## rhombohedral Al3 O6 Sc1 in R3
PBE results
V/N: 9.5 Å³/atom

## K2RbBiCl6 in Fm-3m
PBE results
V/N: 39.0 Å³/atom